{"compound": "ABW-type LiZnPO₄·H₂O", "system": "(100)-oriented surface, H (out of H2O) termination above OH (out of H2O), O, Zn and PO", "method": "r²SCAN", "energy of occupied surface states above the valence band maximum [eV]": 0.52, "directionally averaged tensile surface stress [N/m]": -0.2}
{"compound": "SO₃", "space_group": "P2₁/c, monoclinic", "system": "(101̄)-oriented surface, 2 O termination above S", "method": "r²SCAN+rVV10", "energy of occupied surface states above the valence band maximum [eV]": 0.90, "unoccupied surface-state position below the conduction band edge [eV]": 0.46, "directionally averaged tensile surface stress [N/m]": 0.1}
{"compound": "Zn3Ta2O8", "space_group": "C2/c", "system": "(11-1) surface, ending in 2 O over Zn and ZnTaO", "method": "r²SCAN", "energy of occupied surface states above the valence band maximum [eV]": 0.18, "unoccupied surface-state position below the conduction band edge [eV]": 0.12, "directionally averaged tensile surface stress [N/m]": 0.0}
{"compound": "beta-CoSO₄", "system": "(110)-oriented surface, O termination above O", "method": "r²SCAN+U", "energy of occupied surface states above the valence band maximum [eV]": 0.38, "unoccupied surface-state position below the conduction band edge [eV]": 0.49, "directionally averaged tensile surface stress [N/m]": 0.9}
{"compound": "MgB2S4O16", "space_group": "C2/c", "system": "(20-1) surface, ending in 2 O over O", "method": "r²SCAN", "energy of occupied surface states above the valence band maximum [eV]": 1.03, "directionally averaged tensile surface stress [N/m]": 0.5}
{"compound": "BiPO₄", "space_group": "P2₁/m, monoclinic", "system": "(010)-oriented surface, O termination above BiPO₂", "method": "r²SCAN", "energy of occupied surface states above the valence band maximum [eV]": 0.27, "directionally averaged tensile surface stress [N/m]": 1.1}
{"compound": "CaAl₄O₇", "space_group": "C2/c, monoclinic", "system": "(001)-oriented surface, 2 O termination above O", "method": "r²SCAN", "energy of occupied surface states above the valence band maximum [eV]": 0.65, "directionally averaged tensile surface stress [N/m]": 0.0}
{"compound": "Cu₂UO₂(PO₄)₂", "space_group": "C2/m, monoclinic", "system": "(001)-oriented surface, half a plane of Cu termination above O", "method": "r²SCAN", "energy of occupied surface states above the valence band maximum [eV]": 0.18, "unoccupied surface-state position below the conduction band edge [eV]": 0.29, "directionally averaged tensile surface stress [N/m]": -1.7}
{"compound": "calcium ferrite-type CaAl₂O₄", "space_group": "Pnma, orthorhombic", "system": "(100)-oriented surface, Ca termination above O", "method": "r²SCAN", "energy of occupied surface states above the valence band maximum [eV]": 0.43, "unoccupied surface-state position below the conduction band edge [eV]": 1.99, "directionally averaged tensile surface stress [N/m]": 0.3}
{"compound": "Mg2GaSbN4", "space_group": "Pmn21", "system": "(010) surface, ending in Mg2N2 over GaSbN2", "method": "r²SCAN", "energy of occupied surface states above the valence band maximum [eV]": 0.11, "directionally averaged tensile surface stress [N/m]": -0.3}
{"compound": "BaZnP₂O₇", "space_group": "P1̄, triclinic", "system": "(100)-oriented surface, O termination above O and BaZnO", "method": "r²SCAN", "energy of occupied surface states above the valence band maximum [eV]": 0.53, "directionally averaged tensile surface stress [N/m]": 0.5}
{"compound": "beta-NiC₂O₄", "system": "(011)-oriented surface, O termination above O and C", "method": "r²SCAN+U", "energy of occupied surface states above the valence band maximum [eV]": 0.71, "unoccupied surface-state position below the conduction band edge [eV]": 0.54, "directionally averaged tensile surface stress [N/m]": 0.3}